| formula | case | theory | remark | result |
|---|---|---|---|---|
| H/O/TiN(111) with a full O layer on the next-layer N sites and an H:O ratio of 1:3, H sitting on O | reaction Ru(C6H6)(chd) → C12H13Ru* + H* (by C-H scission; Ru(C6H6)(chd) = (benzene)(1,3-cyclohexadiene)ruthenium), 0.93 nm² cell | r2SCAN+rVV10 | other bonds change too | interatomic distance across the newly formed H–O bond in the relaxed product 0.97 Å; interatomic distance across the newly formed C–O bond in the relaxed product 1.38 Å |
| amorphous HfO2 with 6.7 OH/nm² | reaction [C6H5O3P]H* + HfCl4 → [C6H5O3P]HfCl3* + HCl at a full inhibitor layer of phenylphosphonic acid (bound by PhPO3H2 + OH* → PC6H5O3* + H* + H2O; 3.3 per nm²), less one molecule per cell,, 1.19 nm² cell | r2SCAN+rVV10 | one patch of a glass that a learned potential made | Bader partial charge on the reacting H atom in the transition-state structure 0.47 e; Bader partial charge on the reacting O atom in the transition-state structure -1.50 e; Bader partial charge on the reacting Hf atom in the transition-state structure 2.57 e; Bader partial charge on the reacting Cl atom in the transition-state structure -0.52 e |
| pristine W(110) | reaction Hf(NMe2)4 → C8H23HfN4* + H* (by C-H scission; Hf(NMe2)4 = tetrakis(dimethylamido)hafnium) at a full inhibitor layer of 1-octanethiol (bound by OctSH → C8H17S* + ½ H2; 6.1 per nm²), less one molecule per cell,, 1.48 nm² cell, gas at 10 Pa | transition-state theory on rev-vdW-DF2//r2SCAN+rVV10 | not checked against measurements; from a constrained structure, not a true saddle; the inhibitors move aside, over an unknown barrier; with estimated vibrations | k_B T² d ln k/dT for the reaction from the adsorbed state at 250 °C 5.37 eV; log10(k/s⁻¹) from the adsorbed state at 250 °C -43.2; log10 of the reaction probability at 250 °C -58.4 |
| pristine Ru(0001) | dimethylbis(methylcyclopentadienyl)hafnium adsorbed on a full inhibitor layer of butanethiol (bound by BuSH → C4H9S* + ½ H2; 5.7 per nm²), 1.57 nm² cell, gas at 10 Pa | transition-state theory on r2SCAN+rVV10 | not checked against measurements; with estimated vibrations | log10 θ_eq of the intact molecule at 250 °C, neglecting reactions -9.6 |
| OH-terminated α-cristobalite SiO2(101) (single silanols, 4.9 OH/nm²) | reaction O-H* + RuCp2 → O-Ru(C5H5)* + CpH (RuCp2 = bis(cyclopentadienyl)ruthenium), 1.63 nm² cell, gas at 10 Pa | transition-state theory on ωB97M-V//r2SCAN+rVV10 | not checked against measurements | E_A (Arrhenius) for volatile product desorption at 250 °C 1.51 eV; log10 of the first-order rate constant for desorption of the gaseous product in s⁻¹ at 250 °C 4.1 |